Computed values

Calculations on KNbF6 in P4_2/mcm (start: r²SCAN, carriers: electrons) with G0W0 from r2SCAN, with spin-orbit coupling where it matters, at 300 K yield a density-of-states mass of the electrons by G0W0 of 33.6 mₑ.